formula	space group	system	theory	remark	result
cubic diamond (C)	-	vacancy, charge +1, spin 1/2, about C2v symmetry, nucleus: C with 3 C at 1.49 Å, 2.72 Å from the atom with the most spin, mean of 2 alike	HSE06	-	¹³C Fermi contact term a -22.8 MHz; dipolar part of the ¹³C hyperfine interaction, (A∥ − A_iso)/2 -11.8 MHz; integrated spin magnetization in the atom's Voronoi volume -0.115 electrons; integrated s spin density inside the atomic PAW sphere -0.006 electrons; PAW-sphere p spin population of the atom -0.068 electrons
CHCHCHCHCH on the (111) surface of rhodium precovered with 9.9 oxygen atoms per nm²	-	periodic surface cell of 1.01 square nanometres	rev-vdW-DF2	this method missed its lab check on clean surfaces; the layer rearranges into a higher form than its reference, and a lower one may exist; the search may have missed a lower arrangement of the layer	E_f (vs. CH4(g), H2(g)) 6.41 eV; coverage-induced change in adsorption energy from the clean surface (positive if weaker) 2.44 eV
gas-phase reaction TiCp(OMe)3 + NH3 → Ti(NH2)(OMe)3 + CpH	-	-	ωB97M-V//PBE0-D3(BJ)	not checked against measurements	reaction enthalpy change, ΔH_rxn (298 K) 63.2 kJ/mol; ΔG (298 K, 1 bar) 49 kJ/mol; ΔG (500 K, 1 bar) 40 kJ/mol; ΔG (700 K, 1 bar) 31 kJ/mol
Sr,Mo-codoped polar orthorhombic ZrO2 (Pca2₁) with 6.25% Sr and 6.25% Mo on the cation sites	-	mechanically free, single Zr28Sr2Mo2O64 SQS, monodomain, long axis as 1, polarization as 3, sign of P taken from the fluorite reference	LDA	not checked against measurements	C11 344 GPa; C22 360 GPa; C33 339 GPa; C23 126 GPa; C13 116 GPa; C12 143 GPa
(2×2)-O/Ru(0001) (0.25 ML, hcp hollow)	-	surface Ru atom (bonded to 9 Ru, and to N of the adsorbate; 1.1 Å below the adsorbate-free surface's top heavy atom) beside intact adsorbed HNMe2, at a coverage of 0.99/nm²	PBEsol ΔSCF on r²SCAN+rVV10 geometries	its lab check passed, but had no case like this	Fermi-referenced Ru 3d5/2 XPS binding energy calibrated to a single measured peak 279.72 eV; Ru 3d5/2 CLS relative to the substrate component -0.28 eV
HfZrO4	Cmmm	Gd on Zr's site	r²SCAN with HSE06 band edges + a polaron self-interaction correction	such peaks were too low in GaN; this method missed its lab check on levels	photoluminescence peak energy for radiative recombination of a conduction-band electron with the defect in charge state 0 3.53 eV
Si dangling bond (back-bonded to one Ge, one O and one Si) with added H near the interface between HfO2/SiO2 and Si0.5Ge0.5(001) strained to the Si lattice	-	0.6 Å deep in Si0.5Ge0.5, from interface 1 at its top (001) face bordering SiO2	r²SCAN	one site in one model; this method missed its lab check	Si-H bond distance, charge state 0 1.479 angstrom; harmonic Si-H stretch frequency at charge 0 2227 1/cm; anharmonic Si-H stretch wavenumber, charge state 0 2157 1/cm; harmonic Si-D bond-stretching wavenumber, charge state q = 0 1603 1/cm; anharmonic fundamental Si–²H stretch wavenumber, charge state 0 1566 1/cm
gaseous MgH(OH)	-	name: hydrido(hydroxo)magnesium	PBE0-D3(BJ)//ωB97X-D3(BJ)	not checked against measurements	ionisation energy (vertical) 10.25 eV; adiabatic ionization energy (rearranged cation) 7.10 eV; electron affinity E(optimized neutral) − E(optimized anion) 0.30 eV; negative-ion vertical detachment energy 0.78 eV
ordered GeSe0.75S0.25	P-1	interstitial As atom, chemically ordered alloy	r²SCAN+rVV10 with HSE06 band edges	a lower state may be missing	ZPL of the conduction-band-to-defect transition (initial charge state +1) 1.06 eV; reorganization energy for electron capture by the q = +1 defect 0.99 eV
perovskite BaZrO3	-	(111) film at -2% biaxial strain, space group P-1, pseudocubic axes a ≤ b ≤ c, single domain at 0 K and fixed strain	r²SCAN+rVV10 with PBEsol's Born charges and ε∞	not checked against measurements; its symmetry isn't settled	mean zero-frequency dielectric permittivity ε(0) 40.1; out-of-plane static κ 44.8; static κ along the a axis 40.7; static dielectric constant along b 40.1; c-axis static κ 39.7
OH-terminated α-cristobalite SiO2(101) bearing 4.9 single Si–OH groups per square nanometer	-	C atom (in C7H10HfN; bonded to H, 2 C and Hf; one of 5 alike) of the adsorbed product of the step O-Hf(C5H5)(NMe2)2* → O-Hf(C5H5)(NMeCH2)* + HNMe2 (earlier: HfCp(NMe2)3 binds at O-H and loses NMe2 as HNMe2), at a coverage of 0.61/nm²	r²SCAN+rVV10	the product may have lower forms	interatomic distance between bonded C and H atoms 1.08 angstrom; minimum bond distance r_min(C–C) 1.41 angstrom; upper end of the C–C bond-length range 1.42 angstrom; interatomic distance between bonded C and Hf atoms 2.51 angstrom; height above the topmost non-hydrogen atom of the adsorbate-free surface 3.3 angstrom
H-free amorphous silicon oxycarbide with 9 at.% C (Si42C10O64 model)	-	one Xe atom, passing through a ring of 9 Si and 9 O at one periodic cell's bottleneck, centred 2.46 Å from the nearest atom of the undisturbed structure, closest contact 2.73 Å between Xe of the gas and O of the glass	transition-state theory on r²SCAN+rVV10	not checked against measurements; the glass is a bond-switching model; may hold only below about 10^3 Pa; uncertain by an order of magnitude or more; a real film may be far more permeable	log_10 of the 25 °C dilute-gas permeability through that cell, expressed in mol s⁻¹ m⁻¹ Pa⁻¹ -40.2
gaseous Ir(hfac)(CO)	-	name: carbonyl(hexafluoroacetylacetonato)iridium	binary-encounter-Bethe (BEB) theory on Hartree-Fock orbitals with an ωB97M-V threshold	not checked against measurements; Hartree-Fock's electronic state may differ from DFT's	peak total electron-impact ionisation cross-section 22.9 Å²; electron energy E_max at peak ionization cross section 103 eV
gaseous Ni(O2CH)2	-	name: bis(formato)nickel	B2GP-PLYP-D3(BJ)//ωB97X-D3(BJ)	not checked against measurements; a ground state's spin is unsure; an electronic state is unsure	ionisation energy (vertical) 11.38 eV
the gas-phase reaction Rh(EtCp)(chd) → Rh(cyclo[CH2CHCHCHCHCH]) + EtCpH	-	EtCpH: 1-ethylcyclopentadiene, chd: 1,3-cyclohexadiene	transition-state theory on ωB97M-V//PBE0-D3(BJ) with Lindemann falloff	this method missed its lab check on main-group rates; the saddle lies below the separated products; a ground state's spin is unsure	log10(k_uni/s⁻¹) at 300 °C, 100 Pa N2 buffer gas -15.2
surface reaction CHCHCHCC(ads) + O(ads) → CCHCHCC(ads) + OH(ads) on Mo(111)	-	-	rev-vdW-DF2	-	C-H bond length in the transition state (breaking bond) 1.48 angstrom; transition-state H–O distance for the bond being formed 1.22 angstrom; magnitude of the TS imaginary frequency with the slab atoms held fixed 1380 1/cm; q_ads(TS), net Bader charge -3.12 e; ZPE correction to E_a,fwd -0.14 eV